First-principles data

SiH2I adsorbed on the CH3O-precovered Si-terminated TaSi2(10-12) surface (7.9 CH3O/nm²), A = 1.53 nm² | rev-vdW-DF2 (remark: the surface itself rearranges; the layer rearranges into a higher form than its reference, and a lower one may exist; the layer has a lower arrangement that the search missed; the search may have missed a lower arrangement of the layer; may include a further rebuilding of the surface) | shortest bond from adsorbate Si to surface Ta: 2.64 Å | longest Si-H bond length within the adsorbate: 1.51 Å | Si-I bond length within the adsorbate: 2.62 Å